{"formula": "gaseous Fe(NO)2⁻", "case": "doublet, anion of: dinitrosyliron", "xc": "ωB97X-D3(BJ)", "remark": "a species has a lower electronic state than the one used; the ion may have a lower form", "shortest Fe-N distance (center to ligand) [Å]": 1.743, "longest Fe-N distance (center to ligand) [Å]": 1.819, "N-Fe-N angle [degrees]": 165}